DFT results

According to r2SCAN+rVV10, Ba2GeTe4 (Ama2) has an average electron effective mass of 0.35 m0.
At the r2SCAN+rVV10 level, triclinic C3H4BN2Cl3 (P-1) shows an average electron effective mass of 3.30 m0.
At the r2SCAN+U+rVV10 level, cubic Cs2HgCoCl6 (Fm-3m) shows an average electron effective mass of 0.28 m0.
At the r2SCAN+rVV10 level, Cs4Na2BiAs (P-6m2) shows an average electron effective mass of 0.17 m0.
At the r2SCAN+rVV10 level, monoclinic C16H10Cl2N2O4 (P21/c) shows an average electron effective mass of 5.40 m0.
At the r2SCAN+rVV10 level, monoclinic PbHfBr6 (C2/m) shows an average electron effective mass of 1.40 m0.
At the r2SCAN+rVV10 level, triclinic C20H18N2O8 (P-1) shows an average electron effective mass of 5.90 m0.
According to r2SCAN+rVV10, rhombohedral KNaCd2Br6 (R3) has an average electron effective mass of 0.36 m0.
According to r2SCAN+rVV10, CsTlInCl3 (C2/m) has an average electron effective mass of 1.50 m0.
According to r2SCAN+U+rVV10, rhombohedral HgMnCl6 (R-3m) has an average electron effective mass of 5.50 m0.
According to r2SCAN+rVV10, HgSnSe (R3m) has an average electron effective mass of 0.49 m0.
According to r2SCAN+rVV10, trigonal SmTbGeCl2 (P3m1) has an average electron effective mass of 0.28 m0.
At the DFT (r2SCAN) level, AcZrSbO6 (P-31c) shows an average electron effective mass of 0.64 m0.
At the r2SCAN+U level, monoclinic Y2CoTiO6 (P21/c) shows an average electron effective mass of 3.40 m0.
At the DFT (r2SCAN) level, LaBiCu2O2Se2 (P4mm) shows an average electron effective mass of 0.21 m0.
At the r2SCAN+rVV10 level, orthorhombic Na8As2Po (Immm) shows an average electron effective mass of 0.11 m0.